Compound & Space group & System & Method & Remark & Result \\
\hline
GeScBiS$_2$Te$_2$ & Pmm2, no. 25 & 2 + 2 superlattice & r²SCAN & doubtful & density of states within about 0.4 eV of the Fermi level 0.080 states/eV per atom \\
InGaAl2Sb2As2 & P2 & 1 + 1 superlattice & r2SCAN+D3(BJ) & - & density of states within about 0.4 eV of the Fermi level 0.334 states/eV per atom \\
InBAl4P2Sb4 & Pmm2 & 2 + 2 superlattice & GGA-PBEsol & - & density of states within about 0.4 eV of the Fermi level 0.102 states/eV per atom \\
ZrTiGe & P4/nmm, no. 129 & - & rMS-RPBEl & - & density of states within about 0.4 eV of the Fermi level 0.809 states/eV per atom \\
Mn$_2$CoIn & F$\bar{4}$3m, no. 216 & - & TASK & not the ground state & density of states within about 0.4 eV of the Fermi level 0.785 states/eV per atom; spin polarisation near the Fermi level -59.96 %; largest spin moment on one atom 3.958 μB \\
SrFeCoP$_2$ & I$\bar{4}$m2, no. 119 & - & DFT-LDA & - & density of states within about 0.4 eV of the Fermi level 0.534 states/eV per atom \\
ordered MoSi$_{0.5}$Ge$_{1.5}$ & Amm2, no. 38 & - & SCAN & - & density of states within about 0.4 eV of the Fermi level 0.151 states/eV per atom \\
PdPtZn$_2$O$_4$ & R$\bar{3}$m, no. 166 & 2 + 2 superlattice & GGA-PBEsol & - & density of states within about 0.4 eV of the Fermi level 0.609 states/eV per atom \\
Ni$_2$TeSe$_3$S$_3$ & P$\bar{3}$1m, no. 162 & 2 + 2 superlattice & r²SCAN & - & density of states within about 0.4 eV of the Fermi level 0.571 states/eV per atom \\
Ir3PtNi2 & P3m1 & - & vdW-DF-cx & - & density of states within about 0.4 eV of the Fermi level 1.484 states/eV per atom; spin polarisation near the Fermi level -22.25 %; largest spin moment on one atom 0.663 μB \\
SrPt$_2$Ge & R$\bar{3}$m, no. 166 & - & TPSS & - & density of states within about 0.4 eV of the Fermi level 0.434 states/eV per atom \\
Sb$_3$Te$_2$ & R$\bar{3}$m, no. 166 & - & r²SCAN & - & density of states within about 0.4 eV of the Fermi level 0.489 states/eV per atom \\
ordered Hf$_{0.5}$Ti$_{0.5}$Te$_2$ & P2/m, no. 10 & - & HSE06+D3(BJ) & - & density of states within about 0.4 eV of the Fermi level 0.246 states/eV per atom \\
Ag$_2$AsPSe$_2$ & Pmn2$_1$, no. 31 & 2 + 2 superlattice & HSE & doubtful: the average over energy may be far from the value at the Fermi level itself, and can even change the other way & density of states within about 0.4 eV of the Fermi level 0.073 states/eV per atom \\
AlB2-type LuB2 & P6/mmm & - & GGA-PBEsol & - & density of states within about 0.4 eV of the Fermi level 0.283 states/eV per atom; shear modulus (Hill average) 185.0 GPa; Young's modulus (Hill average) 417.8 GPa; elastic constant C11 453.6 GPa; elastic constant C12 45.98 GPa; elastic constant C13 84.21 GPa \\
hcp Nb & P63/mmc & - & r2SCAN+rVV10 & - & density of states within about 0.4 eV of the Fermi level 1.285 states/eV per atom \\
RhAuCd$_2$In$_2$ & P4/mmm, no. 123 & 4 + 4 superlattice & HSE & - & density of states within about 0.4 eV of the Fermi level 0.360 states/eV per atom \\
La$_2$Y$_2$GePTe$_2$ & Cmm2, no. 35 & 2 + 2 superlattice & r2SCAN+SOC & - & density of states within about 0.4 eV of the Fermi level 0.290 states/eV per atom \\
ordered Ta$_{0.5}$Nb$_{0.5}$Co$_2$ & Pmma, no. 51 & 2 + 2 superlattice & GGA-PBEsol & - & density of states within about 0.4 eV of the Fermi level 1.465 states/eV per atom \\
ordered YSi$_{1.5}$Ge$_{1.5}$ & C2/m, no. 12 & 2 + 2 superlattice & N12 & - & density of states within about 0.4 eV of the Fermi level 0.346 states/eV per atom \\
TiVB$_2$ & P2$_1$/c, no. 14 & 2 + 2 superlattice & GGA-PBEsol & - & density of states within about 0.4 eV of the Fermi level 0.427 states/eV per atom \\
MoWSiGe3 & Amm2 & 1 + 1 superlattice & GGA-PBEsol & - & density of states within about 0.4 eV of the Fermi level 0.231 states/eV per atom; shear modulus (Hill average) 159.6 GPa; Young's modulus (Hill average) 376.3 GPa; highest zone-centre vibration of the computed cell 347.6 cm⁻¹; Poisson's ratio (Hill average) 0.179; longitudinal speed of sound in a polycrystal 6.372 km/s \\
Sc2TeS & R3m & - & GGA-PBEsol & - & density of states within about 0.4 eV of the Fermi level 0.342 states/eV per atom \\
NbAu$_4$Ag & P4/mmm, no. 123 & - & TPSS & - & density of states within about 0.4 eV of the Fermi level 0.480 states/eV per atom \\